Computed values

Q: What does LC-ωPBE-D3(BJ)/SMD//B3LYP-D4 give for the rupture of the Si–N linkage of SiF$_3$–N(SiH$_3$)$_2$ (a molecular model of silicon nitride) on reaction with the F⁻ ion in water (extra explicit waters: 6, etchant: 1 M, mechanism: associative) (remark: this method missed its lab check; no saddle was found, so a constrained structure stands in for it)?
A: The G(TS1) − G(separated reactants) for Si–F formation at 25 °C is 20.3 kJ/mol.

Q: What does r2SCAN+rVV10 give for an isolated W adatom on Cu(100) with 25% Ag in the top layer (remark: the added element's arrangement is assumed)?
A: The adatom–Cu bond length (shortest) at the lowest-barrier diffusion transition state is 2.38 Å, the Δz from the clean surface's topmost atom, at the saddle point of the hop with the lowest activation energy is 1.70 Å, the q$_{Bader}$ at the saddle point of the easiest hop is 0.22 e and the unsigned Hirshfeld spin moment of the adatom in the transition state for the easiest hop is 4.10 Bohr magnetons.

Q: What does PBEsol on HSE06 geometries give for the Nb-Zr pair (NbHf–ZrHf) in monoclinic hafnium dioxide (charge 0, spin 1/2, about C1 symmetry, nucleus: Hf with 7 O at 2.04 to 2.24 Å, 3.41 Å from the atom with the most spin) (remark: hardly checked against measurements for such a metal; the isotropic part lacks core polarization)?
A: The isotropic hyperfine coupling constant of ¹⁷⁷Hf is 23.7 MHz and the ¹⁷⁷Hf anisotropic hyperfine parameter b (A∥ = a + 2b) is 0.51 MHz.

Q: What does r²SCAN give for an O atom (bonded to 4 Zn; 3.08 Å from the defect) at an O vacancy with one H 2.2 Å away (charge -1; as H on metal; the missing O was bonded to 1 In and 3 Zn; the metals nearest to the vacant site are Zn at 1.6 Å, In at 1.9 Å, Zn at 2.1 Å, Zn at 2.2 Å and Zn at 3.2 Å) in amorphous indium zinc oxide with an atomic In:Zn ratio of 1:3 (remark: such values missed their lab check; a learned potential made the glass; the structure isn't a minimum in HSE06; it may ionize in a larger cell; metals trap two of the electrons, and in HSE06 such forms are almost never as stable as charge +1)?
A: The NQCC C_Q for ¹⁷O is 3.20 MHz and the electric-field-gradient (EFG) asymmetry η is 0.54.